DFT results

We ran HISS + transition-state theory with r2SCAN prefactors on interstitial H in amorphous In-Ti oxide (In:Ti = 5:1) (remark: a learned potential made the glass; the activation energy is too high, to judge by measurements on In-Ga-Zn oxides) and found that its std. dev. over samples of the defect's diffusion activation energy, q = +1, 100–400 °C is 0.23 eV.